Simulation summary

| compound | space group | functional | remark | energy of mixing from GeTe and GeSe in the Fm-3m structure [meV/atom] |
|---|---|---|---|---|
| Ge2TeSe | P4/mmm, no. 123 | PBE0-1/3 | doubtful: it includes the strain energy of another functional's geometry | 18.95 |